a single Co adatom on one layer of pseudomorphic Nb on Mo(110) was studied in r²SCAN+rVV10 (remark: this method missed its lab check on metal adatoms; functionals disagree on its spin; the added element's arrangement is assumed), where its adatom adsorption energy, E_ads = E(slab+atom) − E(slab) − E(atom) equals -4.160 eV. Within PBEsol ΔSCF on r²SCAN+rVV10 geometries, a Si atom (in C2H6ClSi; bonded to 2 C and Cl, and to Co of the surface) of reacted SiMe2Cl2 (split into C2H6ClSi (on Co) and Cl (on Co and Si)) on Si-terminated bare CoSi2(111) surface (outermost trilayer Si-Co-Si) (coverage 0.91 per nm²) (remark: not checked against measurements; other products may be lower) is found to have a core-level Si 2p3/2 binding-energy shift (relative to Si bonded to 2 C and 2 Cl in gaseous SiMe2Cl2, after adding the adsorbate-free surface's work function) of -2.75 eV. Within a collision-limit estimate on ωB97M-V//PBE0-D3(BJ), the gas-phase reaction ZrH3 → ZrH2 + H (remark: not checked against measurements; a ground state's spin is unsure) is found to have a common logarithm of an upper bound on the high-pressure-limit rate constant in s⁻¹ at 200 °C of -17.7, a common logarithm of an upper bound on the high-pressure-limit rate constant in s⁻¹ at 300 °C of -11.8 and a common logarithm of an upper bound on the high-pressure-limit rate constant in s⁻¹ at 400 °C of -7.6. Within r²SCAN on r²SCAN+rVV10 geometries, a C atom (bonded to 3 C and Ru; one of 2 alike) of intact adsorbed Ru(EtCp)2 on clean Ir(111) surface (coverage 0.98 per nm²) (remark: partly dissociated, with a bond stretched by over 18%; at best metastable, as a reacted form is lower; the hole is probably overscreened in this small cell; a charge-transfer final state, so the main line may lie higher) is found to have a C Bader charge (core-hole state, incl. hole charge) of -1.20 e and an adsorbate's uptake of Bader electrons in response to core ionisation (overstates the charge transfer) of 0.59. Ru at an interstitial site in cubic Ta (tantalum metal) in Im-3m, cubic was studied in r²SCAN, where its Ru Bader charge equals -1.63 e, its Ru site moment, m(Ru) equals 0.0 Bohr magnetons, its relaxation volume equals 22.3 Å3 and its closest Ru-Ta contact equals 2.32 Å. the Σ3 (771)_1/(113)_2 ATGB (rotation axis [1-10]) in diamond-cubic Ge was studied in r²SCAN (remark: a lower structure may exist), where its r_max of interstitial sites (site centre to nearest nucleus) equals 3.07 Å. A Ga atom (bonded to 4 O; 3.39 Å from the defect) at interstitial H (charge +1; as a hydroxyl; nearest metals Ga at 2.4 Å, Ga at 2.6 Å, Ga at 2.6 Å, Ga at 2.8 Å and Ga at 3.4 Å) in gallium zinc oxide (amorphous, 5 Ga per 1 Zn) was studied in r²SCAN (remark: such values missed their lab check; a learned potential made the glass; includes a lasting rearrangement of the glass), where its gallium-71 quadrupolar coupling C_Q equals -10.6 MHz and its quadrupolar asymmetry equals 0.75. Within transition-state theory on HSE06-D3(BJ)//r²SCAN+rVV10, the reaction O-H* + HfCp(NMe2)3 → O-Hf(C5H5)(NMe2)2* + HNMe2 (HfCp(NMe2)3 = (cyclopentadienyl)tris(dimethylamido)hafnium) on beta-Si3N4 (0001) with 6.0 OH and 6.0 NH groups per nm² (1.50 nm² cell, gas at 10 Pa) (remark: r2SCAN+rVV10 missed its lab check on sticking probabilities; an upper limit; no saddle was found; the slab has a lower form) is found to have a log10 of the net turnover frequency in s⁻¹ at 150 °C, neglecting competing reactions of 4.1, a log10 of the net turnover frequency in s⁻¹ at 250 °C, neglecting competing reactions of 4.1, a log10 of the net turnover frequency in s⁻¹ at 350 °C, neglecting competing reactions of 4.0 and a log10 of the net turnover frequency in s⁻¹ at 450 °C, neglecting competing reactions of 4.0. Within r²SCAN+rVV10 with HSE06 band edges, Ti on Cd's site in wurtzite CdSe in P63mc (remark: this method missed its lab check on levels) is found to have a no-phonon line energy for electron trapping by the defect in charge state +2 of 0.79 eV, a reorganization energy for electron capture by the q = +2 defect of 0.29 eV, an average phonon energy ⟨ħω⟩ for electron trapping at a defect of charge +2 of 23 meV, a lower bound on the electron–phonon coupling strength (Huang–Rhys S) for electron capture at defect charge +2 of 12.6, a classical NMP barrier (e⁻ capture, initial charge state +2) of 0.21 eV and an emission FWHM at 300 K for electron capture in charge state +2 of 0.30 eV. Within r²SCAN+rVV10 on rescaled r²SCAN geometries, He at an interstitial site in tetragonal CuAl2 (copper dialuminide) in I4/mcm, tetragonal (under 1 bar of He, if no compound forms) (remark: not checked against measurements) is found to have a log10 of the equilibrium concentration of dissolved He in atoms per host atom at 100 °C of -37.9, a log10 of the equilibrium concentration of dissolved He in atoms per host atom at 400 °C of -23.9 and a log10 of the equilibrium concentration of dissolved He in atoms per host atom at 800 °C of -17.3. Rh(CO)2⁻ formation by electron attachment to gas-phase RhBr(CO)2 with loss of a neutral bromine atom was studied in r²SCAN-D4//ωB97X-D3(BJ) (remark: not checked against measurements), where its 0 K thermochemical limit for the reaction equals 1.11 eV. Hydridodimethylaluminium adsorbed on bare TiN(100) surface (1.16 nm² cell, gas at 10 Pa) was studied in transition-state theory on r²SCAN+rVV10 (remark: not checked against measurements), where its log10 θeq of the intact molecule at 250 °C, neglecting reactions equals 0.0. HCHO adsorbed on the Al-terminated RuAl(100) surface was studied in detailed balance with unit sticking on optB88-vdW//rev-vdW-DF2 (remark: the same calculation in rev-vdW-DF2 missed its lab check on binding energies), where its log₁₀ of the desorption rate coefficient in s⁻¹ at 200 °C equals -3.8, its log₁₀ of the desorption rate coefficient in s⁻¹ at 300 °C equals -0.3 and its log₁₀ of the desorption rate coefficient in s⁻¹ at 400 °C equals 2.2. a freestanding HfO2 membrane with (111) faces and 5 cation layers, derived from the monoclinic P21/c polymorph (2×1 cell, bare) was studied in r²SCAN+rVV10 (remark: not checked against measurements), where its mean cation–O bond length for 2-coordinate O at the surface equals 1.99 Å, its avg. Bader charge of surface O (CN = 2) equals -1.26 e, its mean cation–O bond length for 3-coordinate O at the surface equals 2.14 Å, its avg. Bader charge of surface O (CN = 3) equals -1.33 e, its mean cation–O bond length for 4-coordinate O at the surface equals 2.20 Å and its avg. Bader charge of surface O (CN = 4) equals -1.34 e. Within r²SCAN + transition-state theory with r²SCAN vibrations, ZrSi in Cmcm (0.2 at.% excess Si) (remark: this method missed its lab check on diffusion in compounds; a lower path may exist) is found to have a local Arrhenius slope at 300 °C, as an activation energy, of the net-transport (not tracer) diffusivity of Zr in the a direction of 3.15 eV, a log10 of the mass-transport (non-tracer) diffusion coefficient of Zr along the a axis in cm²/s at 100 °C of -47.9, a log10 of the mass-transport (non-tracer) diffusion coefficient of Zr along the a axis in cm²/s at 300 °C of -33.1, a log10 of the mass-transport (non-tracer) diffusion coefficient of Zr along the a axis in cm²/s at 400 °C of -28.9, a pre-exponential term D0 of Zr diffusion along [100] (net transport, not tracer) of 4e-06 cm²/s and a ΔV* for Zr diffusion ∥ a (net transport, not tracer) of 1.04 atomic volumes. An O atom (bonded to 2 In and 1 Ga; 3.60 Å from the defect) at an O vacancy (charge +2; the missing O was bonded to 1 In and 2 Ga; nearest metals Ga at 2.3 Å, Ga at 2.3 Å, Ga at 2.6 Å, Ga at 2.8 Å and In at 3.1 Å) in indium gallium oxide (amorphous, 1 In per 1 Ga) was studied in r²SCAN (remark: such values missed their lab check; a learned potential made the glass), where its ¹⁷O C_Q equals 6.03 MHz and its quadrupolar asymmetry equals 0.41. Within CCSD(T)//ωB97X-D3(BJ), gaseous CdF (name: cadmium monofluoride) (remark: not checked against measurements) is found to have an ionisation energy (vertical) of 9.12 eV, an adiabatic IE of 9.03 eV, a vertical EA of 2.07 eV, an adiabatic EA of 2.19 eV and a vertical electron detachment energy of the anion of 2.46 eV. H2O + GeH(OH)(SiH3)2 → GeH(OH)2(SiH3) + SiH4 (in water) (undissociated molecules at 1 mol/L in pure water, no explicit solvent) was studied in ωB97M-V/SMD//B3LYP-D4 (remark: checked against only a few measurements), where its ΔG at 25 °C equals -33.1 kJ/mol and its Eel(products) − Eel(reactants) equals -15.3 kJ/mol. gaseous MgH(tBu) (name: (tert-butyl)hydridomagnesium) was studied in B2GP-PLYP-D3(BJ)//ωB97X-D3(BJ) (remark: not checked against measurements), where its ionisation energy (vertical) equals 7.87 eV, its adiabatic IE equals 7.21 eV, its adiabatic EA equals 0.22 eV and its vertical electron detachment energy of the anion equals 0.69 eV. RhF3* → RhF2* + F* on Rh(111) was studied in rev-vdW-DF2 (remark: this method puts whole depositions too far uphill), where its reaction energy for separately adsorbed reactants and products equals -0.05 eV. Within B2GP-PLYP-D3(BJ)//ωB97X-D3(BJ), the gas-phase dissociative electron attachment e⁻ + Ga(allyl)3 → Ga(allyl)2 + allyl⁻ (remark: not checked against measurements) is found to have a 0 K thermochemical limit for the reaction of 2.01 eV. Within HSE06 (partly with r²SCAN force constants) + T-matrix and Boltzmann transport, P on C's site in 3C-SiC in F-43m (charge +1, no free-carrier scattering, 1e20 defects/cm³) (remark: the same calculation in r2SCAN missed its lab check on dopants that give free carriers; the defect's scattering is probably a little low; may not be converged in the phonon mesh) is found to have a phonon thermal conductivity at 300 K with defect-induced force-constant changes but no mass difference of 398 W m⁻¹ K⁻¹. Within r²SCAN, wurtzite AlN with Nd on 33.3% of the cation sites (stress-free, one quasi-random Al32Nd16N48 cell) is found to have a piezoelectrically stiffened longitudinal sound velocity along the c axis of 7.06 km/s. Cu on Ga's site in β-Ga2O3 in C2/m (charge 0, spin 1, on the Ga site with 6 O at a mean 2.00 Å, about Cs symmetry, nucleus: Ga with 6 O at 1.94 to 2.08 Å, 3.07 Å from the atom with the most spin, mean of 2 alike) was studied in r²SCAN on HSE06 geometries (remark: the isotropic part lacks core polarization; in a test radical the isotropic part was over 25% off the all-electron value), where its ⁶⁹Ga isotropic hyperfine coupling equals -15.2 MHz and its ⁶⁹Ga anisotropic hyperfine parameter b (A∥ = a + 2b) equals 0.25 MHz. wurtzite-structure AlN containing 16.7 at.% magnesium and 16.7 at.% titanium relative to total cations ((0001) film at +2% biaxial strain, one quasi-random Al32Mg8Ti8N48 cell, single domain) was studied in GGA-PBEsol (remark: not checked against measurements), where its e33 equals 2.78 C/m2, its e31 equals -0.55 C/m2, its e15 equals -0.13 C/m2 and its e31,f equals -2.50 C/m2. tetragonal LaSi2 (lanthanum disilicide) in I4_1/amd, tetragonal (0.2 at.% excess Si) was studied in RPBE + transition-state theory with r²SCAN vibrations (remark: the same calculation in r2SCAN missed its lab check on diffusion in compounds; leaves out a mechanism that could be faster; a lower path may exist), where its Arrhenius activation energy of the c-axis mass-transport diffusion coefficient of complete formula units (not a tracer coefficient) at 300 °C equals 2.78 eV, its log10 Dc of whole formula units (Dc in cm²/s, net transport along c, not tracer) at 100 °C equals -38.9, its log10 Dc of whole formula units (Dc in cm²/s, net transport along c, not tracer) at 300 °C equals -25.7 and its log10 Dc of whole formula units (Dc in cm²/s, net transport along c, not tracer) at 400 °C equals -22.1. one Ni atom on free-standing pristine monolayer GaS was studied in rev-vdW-DF2 on r²SCAN+rVV10 geometries (remark: not checked against measurements; a trap on the path costs more to leave), where its penetration barrier through the sheet from the landing site equals 0.79 eV. Within rev-vdW-DF2, the band of the Ge-H stretch of GeH2 bonded to two Si (the lower in wavenumber of 2 such; one mode per cell) at the reacting site before the step H* + H* → H2(g) (with both atoms from the first of two neighbouring top atoms that aren't dimerised (SiH-H and GeH-H); each site atom also has an outer H) on H-capped (001) face of silicon with 2×1 periodicity (2.4 nm² cell) is found to have a harm. freq. of 1999 1/cm. A Ga atom (bonded to 5 O at 1.90 to 2.02 Å) in amorphous In-Ga-Zn-O (In:Ga:Zn = 3:1:2) (defect-free, quenched sample 2) was studied in r²SCAN (remark: such values missed their lab check; a learned potential made the glass), where its gallium-71 quadrupolar coupling C_Q equals 12.5 MHz and its quadrupolar asymmetry equals 0.57. Within optB88-vdW//rev-vdW-DF2, SiHF2* decomposition to SiHF* + F* on the Si termination of C49-TiSi2(021) in the a < c < b cell setting (remark: not checked against measurements) is found to have a reaction energy for separately adsorbed reactants and products of 0.16 eV. Within r²SCAN + a Boltzmann size-effect model, tetragonal Nb3Be2 in P4/mbm, tetragonal ((101) top surface, current in that plane and perpendicular to [010], single crystal with fully diffuse surfaces) (remark: not checked against measurements; its bulk resistivity comes from a calculation that missed its lab check) is found to have a 295 K resistivity of a square nanowire, 5 nm × 5 nm cross-section of 66.2 uOhm cm, a 295 K resistivity of a square nanowire, 10 nm × 10 nm cross-section of 54.6 uOhm cm and a 295 K resistivity of a square nanowire, 20 nm × 20 nm cross-section of 49.1 uOhm cm. Bis(ethylcyclopentadienyl)ruthenium adsorbed on a full inhibitor layer of butylphosphonic acid (bound by BuPO3H2 + OH* → PC4H10O3* + H2O; 5.4 per nm²), less one molecule per cell, on amorphous Al2O3 with 7.2 OH per 100 Å² of surface (1.11 nm² cell) was studied in transition-state theory on optB88-vdW//r²SCAN+rVV10 (remark: not checked against measurements; one patch of a glass that a learned potential made; the reference layer relaxed to a lower form; the slab has a lower form; with estimated vibrations), where its Arrhenius activation energy for molecular desorption (250 °C) equals 1.02 eV, its common logarithm of k_des in s⁻¹ for the molecularly adsorbed species leaving intact at 150 °C equals 6.1, its common logarithm of k_des in s⁻¹ for the molecularly adsorbed species leaving intact at 250 °C equals 8.4 and its common logarithm of k_des in s⁻¹ for the molecularly adsorbed species leaving intact at 350 °C equals 10.0.